Calculated properties

crystal	case	method	remark	¹⁷O quadrupole coupling constant (C_Q) [MHz]	electric-field-gradient (EFG) asymmetry η
amorphous InGaZnO4 of low density (5.24 g/cm³)	O atom (bonded to 2 In and 2 Zn; 3.78 Å from the defect) at interstitial H (charge +1; as a hydroxyl; nearest metals Ga at 2.4 Å, Zn at 2.4 Å, In at 3.1 Å, Ga at 3.3 Å and Ga at 3.3 Å)	DFT (r2SCAN)	such values missed their lab check; a learned potential made the glass	2.48	0.55